Calculated properties

| Formula | System | Theory | Remark | Result |
|---|---|---|---|---|
| bond-breaking step CH$_2$C* → CHC* + H* on oxygen-precovered iridium (111), 7.8 O nm⁻² | periodic surface cell of 1.03 square nanometres | rev-vdW-DF2 | not checked against measurements | reaction energy (each species adsorbed separately) 1.27 eV |
| reaction P2* → 2 P* on Si-terminated C54-TiSi2(111) | - | rev-vdW-DF2 | not checked against measurements | reaction energy (each species adsorbed separately) -0.16 eV |
| reaction HiPr-amd* → iPr-amd* + H* on Ni-terminated δ-Ni2Si(100) (axes b < a < c) | HiPr-amd: N,N'-diisopropylacetamidine, iPr-amd: N,N'-diisopropylacetamidinate | optB88-vdW//rev-vdW-DF2 | not checked against measurements | reaction energy (each species adsorbed separately) 0.00 eV |
| reaction Ni(CH2CCH2)(Cp)* → Ni(Cp)* + CH2CCH2* on Si-terminated NiSi2(111) | - | optB88-vdW//rev-vdW-DF2 | this method puts whole depositions too far uphill | reaction energy (each species adsorbed separately) -0.51 eV |
| H-precovered 4H-SiC(0001) surface with bilayer steps, bare only where the reaction needs open sites | reaction Cl* + H* → HCl(g) (recombinative desorption) at two neighbouring atoms of a step's edge (C-Cl and C-H), 2.62 nm² simulation cell | rev-vdW-DF2//r2SCAN+rVV10 | not checked against measurements | reaction energy (to the separated products) 3.14 eV |
| acac(ads) + H$_2$O(ads) → Hacac(ads) + OH(ads) on Ru(0001) | Hacac: acetylacetone (enol), acac: acetylacetonate | rev-vdW-DF2 | not checked against measurements | reaction energy (each species adsorbed separately) 0.06 eV |
| the reaction HCN* → CH* + N* on N/Ti-terminated TiN(100) | - | optB88-vdW//rev-vdW-DF2 | not checked against measurements | reaction energy (each species adsorbed separately) 1.84 eV |
| Si(111), with one H on each top Si atom | etch step (*Si)Ge(OH)3 → *Si(OH) + Ge(OH)2(g) (Ge(OH)2 leaving), 1.15 nm² cell | r2SCAN+rVV10 | this method missed its lab check on desorption | reaction energy (to the separated products) 0.53 eV; desorption energy of the gaseous product 0.44 eV |
| reaction SiOC(CH3)(CHC(CH3)(O))* → acac* + Si* on Si-terminated MnP-type RhSi(011) (axes b < a < c) | acac: acetylacetonate | rev-vdW-DF2 | not checked against measurements | reaction energy (each species adsorbed separately) 0.14 eV |
| bond scission of adsorbed AlBr$_2$ that gives AlBr* and Br* on molybdenum (111) | - | optB88-vdW//rev-vdW-DF2 | this method puts whole depositions too far uphill | reaction energy (each species adsorbed separately) -0.45 eV |
| hydrogen-terminated GaN(0001) surface | reaction InCH3(g) + H* → InH(CH3)* (insertion in a surface bond) at a surface Ga atom, 3/4 ML H, 1.05 nm² supercell | ωB97M-V//r2SCAN+rVV10 | not checked against measurements; other bonds change too | reaction energy (from the separated reactants to the product) -2.09 eV |
| surface reaction cyclo[CCCHCHCH](ads) → CHCHCHCC(ads) on PtSi(011) with Si termination (b < a < c setting) | - | RPBE//rev-vdW-DF2 | not checked against measurements; the surface itself rearranges | reaction energy (each species adsorbed separately) 0.99 eV |
| reaction Ta(N(CH3)2)2* → Ta(CH3NCH2)(N(CH3)2)* + H* on Si-terminated TaSi2(10-12) | - | rev-vdW-DF2 | this method puts whole depositions too far uphill | reaction energy (each species adsorbed separately) 0.04 eV |
| reaction Ru(CH3C(CH2)C(CH2)CH2)(CO)3* → Ru(CO)3* + CH3C(CH2)C(CH2)CH2* on Ru/Si-terminated CsCl-type RuSi(110) | - | rev-vdW-DF2 | this method puts whole depositions too far uphill | reaction energy (each species adsorbed separately) -0.06 eV |
| decomposition CH$_3$CH$_2$CH$_2$CH$_2$* → CH$_3$CH$_2$CH$_2$CH* + H* over Al-terminated γ-TiAl(110) | - | rev-vdW-DF2 | not checked against measurements | reaction energy (each species adsorbed separately) -0.55 eV |
| surface reaction Al(CH$_3$)$_2$Cl$_2$(ads) + RuCl(CO)$_3$(ads) → Ru(CH$_3$)Cl(CO)$_3$(ads) + Al(CH$_3$)Cl$_2$(ads) on Al-terminated RuAl(100) | - | RPBE//rev-vdW-DF2 | this method puts whole depositions too far uphill | reaction energy (each species adsorbed separately) 0.31 eV |